Nd3Bi2O2 in I4/mmm, (105) surface; r²SCAN+rVV10; surface energy: 0.80 J/m²
Ti₇La₄Pb₄O₂₄ in No. 143, (101̄0) facet; r2SCAN meta-GGA; surface energy: 1.07 J/m²
SnIn₂CdP₄ in No. 82, (110) facet; r²SCAN+rVV10 (remark: may be polar); surface energy: 0.88 J/m²
TiIn₂S₅ in No. 12, (112̄) facet; r²SCAN+rVV10; surface energy: 0.46 J/m²
GaBa₂PSe₂ in No. 62, (013) facet; r2SCAN meta-GGA; surface energy: 0.40 J/m²
O3-TiNaO₂, (101̄4) facet; r2SCAN meta-GGA; surface energy: 0.82 J/m²
Pt₇HoGe₂ in No. 139, (001) facet, another cut; r2SCAN meta-GGA; surface energy: 1.55 J/m²
BaTeF in No. 129, (101) facet; r2SCAN meta-GGA (remark: perhaps lowered by a distortion); surface energy: 0.22 J/m²
Ni₂BaP₈ in No. 139, (114) facet, no spin; r2SCAN meta-GGA (remark: perhaps lowered by a distortion); surface energy: 0.41 J/m²
ZnSb2 in P43212, (101) surface; r²SCAN+rVV10; surface energy: 0.61 J/m²
SnBa₂SbO₆ in No. 225, (210) facet; r2SCAN meta-GGA; surface energy: 0.64 J/m²
Y₂Sr₂NaAsS₄ in No. 12, (001) facet; r2SCAN meta-GGA; surface energy: 0.61 J/m²
ZnCd₃Se₄ in No. 215, (331) facet; r2SCAN meta-GGA; surface energy: 0.49 J/m²
SrOs3PtSb12 in R-3, (10-11) surface; r2SCAN meta-GGA; surface energy: 1.11 J/m²
CaLiO in No. 131, (201) facet; r2SCAN meta-GGA; surface energy: 0.30 J/m²
Mo₃WAs₈Te₈ in No. 156, (101̄3) facet; r²SCAN+rVV10 (remark: may be polar); surface energy: 0.59 J/m²
double perovskite MgSr₂TeO₆ in No. 87, (114) facet; r2SCAN meta-GGA; surface energy: 1.46 J/m²
VTa₂B₂ in No. 127, (100) facet; r2SCAN meta-GGA; surface energy: 3.84 J/m²
Sn₂Co₃Ge in No. 191, (202̄1) facet; r2SCAN meta-GGA; surface energy: 1.12 J/m²
γ-dicalcium germanate, (011) facet; r2SCAN meta-GGA; surface energy: 1.17 J/m²
ScCaO₂ in No. 227, (100) facet; r2SCAN meta-GGA; surface energy: 0.85 J/m²
CaCu2SnGeTe4 in P1, (010) surface; r²SCAN+rVV10; surface energy: 0.45 J/m²
LiTiO2 in Fd-3m, (100) surface; r2SCAN meta-GGA; surface energy: 0.91 J/m²
Mg(OH)Br (magnesium hydroxide bromide) in No. 186, (202̄1) facet; r²SCAN+rVV10; surface energy: 0.33 J/m²
BeRu₄TiSi₂ in No. 141, (103) facet; r2SCAN meta-GGA; surface energy: 2.65 J/m²
Sn5TeS4 in Cmc21, (010) surface; r2SCAN meta-GGA; surface energy: 0.10 J/m²
CaTiO₃ (calcium titanium trioxide) in No. 161, (022̄1) facet; r2SCAN meta-GGA; surface energy: 1.33 J/m²
anti-CdI2-type ditantalum carbide, (011̄2) facet; r2SCAN meta-GGA; surface energy: 3.15 J/m²
BiTbO₃ in No. 161, (112̄0) facet; r2SCAN meta-GGA (remark: perhaps lowered by a distortion); surface energy: 0.90 J/m²
GaSe (gallium monoselenide) in No. 187, (101̄3) facet; r²SCAN+rVV10 (remark: may be polar); surface energy: 0.80 J/m²
TcMoSc₅C₇ in No. 38, (104) facet; DFT (PBEsol); surface energy: 1.59 J/m²
Mg2TeS in Pna21, (210) surface; r²SCAN+rVV10; surface energy: 0.54 J/m²